[r²SCAN ΔSCF on r²SCAN+rVV10 geometries] chlorinated rutile TiO2(110), with 2.6 terminal Cl and 2.6 bridging Cl per nm², surface Ti atom (bonded to 5 O, and to F of the adsorbate; 2.2 Å below the adsorbate-free surface's top heavy atom) beside reacted F2 (split into 2 × F (on Ti)), 0.87 nm⁻² coverage (remark: its lab check passed, but had no case like this; the substrate's Ti line converged slowly; other products may be lower; less sure for a transition metal in a compound): ΔBE_initial(Ti 2p3/2) vs. substrate peak = 0.11 eV